* rhombohedral Cd3 Mg2 Se5 (R-3m, No. 166), shear strain of +1.8% between the [1-100] and [11-20] directions: DFT (PBEsol) lowest zone-centre optic mode frequency (negative when imaginary) 32.87 1/cm
* tetragonal Nb1 O4 Ti1 (I-4m2, No. 119): DFT (PBEsol) (remark: without LO-TO splitting) ω_max(Γ) 602 1/cm